Calculated properties

With DFT (r2SCAN), we obtain for B3 Bi1 Sc4 in P3, No. 143 (remark: the magnetic order is undecided) a magnetic moment of 0.33 μB per atom.

Calculations on Bi1 O3 Ti1 in P4₁2₁2, No. 92 with r2SCAN+U+rVV10 yield a magnetic moment of 0.00 μB per atom.

With r2SCAN+rVV10, we obtain for C2 O2 Ta3 in R3̄m, No. 166 a magnetic moment of 0.00 μB per atom.

Calculations on VMo2N4 in Pnnm with DFT (r2SCAN) yield a magnetic moment of 0.00 μB per atom.

Calculations on Cs2 Hg1 Pb1 in Cmcm, No. 63 with HSEsol yield a magnetic moment of 0.00 μB per atom.

Calculations on ScMgCF in P63mc with DFT (r2SCAN) yield a magnetic moment of 0.00 μB per atom.

Calculations on Ho1 Ni1 Pb5 in P3, No. 143 with DFT (r2SCAN) (remark: 4f moments left out) yield a magnetic moment of 0.00 μB per atom.

With DFT (r2SCAN), we obtain for Al1 La1 O3 in C2/m, No. 12 a magnetic moment of 0.00 μB per atom.

With r2SCAN+rVV10, we obtain for Se7 Sn1 in P3̄m1, No. 164 a magnetic moment of 0.00 μB per atom.

With r2SCAN+rVV10, we obtain for Cu1 I6 O1 Ru2 in Pc, No. 7 (remark: the magnetic order is undecided) a magnetic moment of 0.08 μB per atom.

Calculations on Be2 C1 N2 O1 in Pmn2₁, No. 31 with r2SCAN+rVV10 yield a magnetic moment of 0.00 μB per atom.

With DFT (r2SCAN), we obtain for Ti3Mn3GeSi2 in P-62m a magnetic moment of 0.84 μB per atom.

Calculations on Ti3Ru2O10 in P42/mnm with r2SCAN+U yield a magnetic moment of 0.00 μB per atom.

Calculations on Al2 S6 Ta1 Zn1 in P2/m, No. 10 with r2SCAN+rVV10 (remark: the magnetic order is undecided) yield a magnetic moment of 0.02 μB per atom.

With DFT (r2SCAN), we obtain for C2 Mn2 Ti1 in R3̄m, No. 166 a magnetic moment of 0.88 μB per atom.

With DFT (r2SCAN), we obtain for In1 S5 Ta1 Tl2 in C2/m, No. 12 a magnetic moment of 0.00 μB per atom.

With DFT (r2SCAN), we obtain for Ba1 O1 in R3c, No. 161 a magnetic moment of 0.00 μB per atom.

With DFT (r2SCAN), we obtain for Ge3 N4 in Pnma, No. 62 a magnetic moment of 0.00 μB per atom.

Calculations on O7 S1 Sc1 Ta1 in P1, No. 1 with r2SCAN+rVV10 yield a magnetic moment of 0.00 μB per atom.

With r2SCAN+rVV10, we obtain for Hg1 O6 V2 in Pbcn, No. 60 a magnetic moment of 0.00 μB per atom.

With DFT (r2SCAN), we obtain for Hf2 Ni9 Zr1 in P6₃/mmc, No. 194 a magnetic moment of 0.00 μB per atom.

Calculations on Au2 Ru1 Se3 in P1̄, No. 2 with r2SCAN+rVV10 yield a magnetic moment of 0.00 μB per atom.

Calculations on F1 Li1 Mg1 O4 S1 in Imma, No. 74 with r2SCAN+U yield a magnetic moment of 0.00 μB per atom.

Calculations on Ba1 Cu1 O2 in P6/mmm, No. 191 with r2SCAN+U yield a magnetic moment of 0.08 μB per atom.